Simulation summary

W2HgPS3 (P-6m2)
functional: HSE06
volume: 26.6 Å³ per atom

Bi3SI7 (P3m1)
functional: r2SCAN+D4
formation energy: -0.50 eV per atom

GaNbScC (P-6m2)
functional: PBEsol
rise of pressure for each kelvin at fixed volume and 300 K by PBEsol: 2.88 MPa/K

GaZn2AgTe4 (I-42m), carriers: electrons
functional: HSE06 with spin-orbit coupling where it matters
electron effective mass: 0.12 electron masses

PtCuBe2 (I4/mmm)
functional: r²SCAN
volume: 10.6 Å³ per atom

BiCl3 (Pnma)
functional: r2SCAN+D4
density: 4.33 g/cm³
experiment: BiCl3 (Pna21): density 4.75 g/cm³ (printed as specific gravity)

Bi2Nb5 (I4/mmm)
functional: PBEsol
logarithmic mean energy of the phonons that couple: 12.8 meV
London penetration depth without defects: 58 nm
coherence length without defects: 173 nm
spread of the superconducting gap over the Fermi surface: 74 %
product of λ and the phonons' mean square energy: 178 meV²

Hf3AsSe3 (P63/m)
functional: PBEsol, from the Fermi surface
mean plasma frequency: 2.08 eV

MnCa2As2 (Cmc21)
functional: r²SCAN
hole mass in the heaviest direction: 3.81 mₑ
holes' distance to the next band at their edge: 0.05 eV
electrons' least distance to the next band, among the states near their edge: 0.27 eV
holes' least distance to the next band, among the states near their edge: 0.01 eV

Ru6Sc7Cl2 (I4/mmm)
functional: r2SCAN+rVV10
magnetic moment: 0.00 μB per atom

Be2LiNaF6 (Pbca)
functional: r²SCAN
formation energy: -3.37 eV per atom

LiNaO2 (P63/mmc)
functional: HSE06
theoretical band gap: 3.74 eV

TiOCl2 (Imm2)
functional: r2SCAN+D4
magnetic moment: 0.00 μB per atom

Ni3BiSe6 (R-3)
functional: r²SCAN
largest atomic moment: 0.93 μB
magnetisation: 0.00 T
size of the spin polarisation at Fermi level: 0.0 %
lead of parallel spins over the best other order: -5 meV per magnetic atom

2H-MoSe2
functional: r2SCAN+D4
theoretical excess of a free layer's least direct gap over its band gap: 0.00 eV
depth of a free layer's highest filled level below the vacuum's: 5.55 eV
step in the vacuum level across a free layer: 0.00 eV
theoretical excess of a free layer's band gap over the crystal's: 0.56 eV
net moment of a free layer: 0 μB per nm²

La3CoN (Pnma)
functional: r²SCAN
magnetic moment: 0.00 μB per atom